Computed values

- Si2N2O (amorphous), reaction Si-N + HCl → Si-Cl + H-N of one molecule with one Si-N bond, at one 1.73 Å bond picked for a low transition state, with the attacked Si bonded to 1 O and 3 N, and the leaving N to 3 Si at angles of 93° and 156° to the bond, with the molecule beside it, before it reacts: r2SCAN+rVV10 (remark: a learned potential made the glass) internuclear distance r between the attacked silicon and the leaving nitrogen 1.74 Å, distance between the attacked Si and the Cl of the molecule 3.48 Å, distance d(Cl–H) between the molecule's Cl and the H being transferred 1.31 Å, r(leaving N···transferred H) 3.30 Å
- amorphous SiOCN (hydrogen content 11 at.%, cell composition Si40O40N18C10H14), reaction Si-N + H2S → Si-SH + H-N of one molecule with one Si-N bond, at one 1.72 Å bond picked for a low transition state, with the attacked Si bonded to 1 O and 3 N, and the leaving N to 1 H and 2 Si at angles of 116° and 116° to the bond, with the molecule beside it, before it reacts: r2SCAN+rVV10 (remark: the glass is a bond-switching model) internuclear distance r between the attacked silicon and the leaving nitrogen 1.73 Å, distance between the attacked Si and the S of the molecule 3.80 Å, distance d(S–H) between the molecule's S and the H being transferred 1.35 Å, r(leaving N···transferred H) 2.31 Å